{"formula": "AlCl2I(ads) → AlCl2(ads) + I(ads) on Al-terminated Al3Ti(110)", "xc": "r2SCAN+rVV10//rev-vdW-DF2", "remark": "the same calculation in rev-vdW-DF2 missed its lab check", "barrier height from the adsorbed reactant to the transition state [eV]": 0.08, "saddle-point energy with respect to the gaseous reactant [eV]": -2.18}
{"formula": "Si(100)-(2×1), with one H on each dimer atom", "case": "etch step (*Si)2(*SiH)SiH + HBr(g) → (*Si)2SiHBr + *SiH2 (HBr breaking the Si-Si dimer bond), 1.18 nm² cell", "xc": "HSE06-D3(BJ)//r2SCAN+rVV10", "remark": "not checked against measurements", "ΔE_ads before reaction (negative if bound) [eV]": -0.19, "reaction energy relative to the separated reactants [eV]": -1.02}